First-principles data

HSE run on tetragonal Cu₅AgPd₂ in I4/mmm, no. 139, neutral palladium vacancy defect (v_Pd), 32-site supercell, all Δμ = 0 relative to the elemental phases (remark: doubtful: it includes the strain energy of another functional's geometry) finished: formation enthalpy = 1.7 eV
HSE run on trigonal Ga₂RhSr₆ in P31m, no. 157, neutral strontium vacancy defect (v_Sr) (11-fold site), 27-site supercell, all Δμ = 0 relative to the elemental phases (remark: doubtful: it includes the strain energy of another functional's geometry) finished: formation enthalpy = 1.2 eV
PET-OMAD-S (machine-learned potential) run on monoclinic Zn₆Pt₅Rh in P2/m, no. 10, neutral zinc vacancy defect (v_Zn) (next to 6 Pt, 2 Rh and 4 Zn), 24-site supercell, all Δμ = 0 relative to the elemental phases finished: formation enthalpy = 2.3 eV
PET-OMAD-S (machine-learned potential) run on ZrTiAu6 in C2/m, neutral Au vacancy (next to 8 Au, 3 Ti and 1 Zr), 32-atom cell, from the pure elements finished: formation enthalpy = 1.3 eV
HSE run on monoclinic ZrAg₂RbCsTe₄ in P2, no. 3, neutral silver vacancy defect (v_Ag) (site 2 of 2), 36-site supercell, all Δμ = 0 relative to the elemental phases (remark: doubtful: it includes the strain energy of another functional's geometry) finished: formation enthalpy = 1.8 eV
optB88-vdW run on tetragonal Bi₂Pd₉Hf in P4/mmm, no. 123, neutral bismuth self-interstitial (Biᵢ), 24-site supercell, all Δμ = 0 relative to the elemental phases (remark: doubtful: it includes the strain energy of another functional's geometry) finished: formation enthalpy = 4.6 eV
r²SCAN+SOC run on Y3Ru3Ga8 in C2/m, neutral Y vacancy (12-fold site), 28-atom cell, from the pure elements (remark: doubtful: it includes the strain energy of another functional's geometry) finished: formation enthalpy = 4.2 eV
r²SCAN+SOC run on monoclinic PtBaP₂ in P2/m, no. 10, neutral phosphorus vacancy defect (v_P), 32-site supercell, all Δμ = 0 relative to the elemental phases (remark: doubtful: it includes the strain energy of another functional's geometry) finished: formation enthalpy = 2.2 eV
BEEF-vdW run on TiNb2WC2 in Pm, neutral C vacancy (next to 2 Nb, 1 Ti and 3 W), 24-atom cell, from the pure elements (remark: doubtful: it includes the strain energy of another functional's geometry) finished: formation enthalpy = 2.4 eV
r²SCAN+SOC run on tetragonal Ru₂Ti₃ in P4/mmm, no. 123, neutral titanium-on-ruthenium antisite defect (Ti_Ru) (site 2 of 2), Ru-rich case, periodic cell with 40 atoms (remark: doubtful: it includes the strain energy of another functional's geometry) finished: formation enthalpy = 3.3 eV
PET-OMat-S (machine-learned potential) run on trigonal In₃As₂Sb in P3̄m1, no. 164, neutral antimony self-interstitial (Sbᵢ), 24-site supercell, all Δμ = 0 relative to the elemental phases (remark: doubtful) finished: formation enthalpy = 1.3 eV
r²SCAN+SOC run on Hf3NbAl8 in R3m, neutral Al vacancy (site 2 of 4), 48-atom cell, from the pure elements (remark: doubtful: it includes the strain energy of another functional's geometry) finished: formation enthalpy = 1.1 eV
HSE run on tetragonal ordered ZrCuGe₀.₅Si₀.₅P in P4̄m2, no. 115, neutral phosphorus-on-copper antisite defect (P_Cu) (site 2 of 2), 32-site supercell, all Δμ = 0 relative to the elemental phases (remark: doubtful: it includes the strain energy of another functional's geometry) finished: formation enthalpy = 3.3 eV
BEEF-vdW run on tetragonal ScGeNbO₆ in P4₂nm, no. 102, neutral germanium vacancy defect (v_Ge), 36-site supercell, all Δμ = 0 relative to the elemental phases (remark: doubtful: it includes the strain energy of another functional's geometry) finished: formation enthalpy = 10.1 eV
GGA-PBEsol run on tetragonal Cu₃MgSr₂As₄ in P4̄m2, no. 115, neutral magnesium vacancy defect (v_Mg), 40-site supercell, all Δμ = 0 relative to the elemental phases finished: formation enthalpy = 1.6 eV
r²SCAN run on cubic Co₄FeHf in F4̄3m, no. 216, neutral hydrogen interstitial (Hᵢ), 24-site supercell, all Δμ = 0 relative to the elemental phases finished: formation enthalpy = 0.3 eV